DFT results

Within DFT-LDA, a substitutional silicon impurity at the germanium site (Si_Ge) in hexagonal Ir2Ti3Ge3 (space group P-62m, #189) (1 in every 9 substituted) is found to have a density of states within about 0.4 eV of the Fermi level of 0.614 states/eV per atom.

Within HSE12s, cubic IrCa4 (space group Pm-3m, #221) is found to have a density of states within about 0.4 eV of the Fermi level of 0.526 states/eV per atom.

Within GGA-PBEsol, InGa2Te4 (space group I-42m) is found to have a volume of 31.7 Å³ per atom.

A neutral Ge-on-Pt antisite in PtGaGe (space group F-43m) (24-atom cell, from the pure elements) was studied in PET-MAD-S 1.6 (machine-learned potential), where its defect formation energy equals 2.05 eV.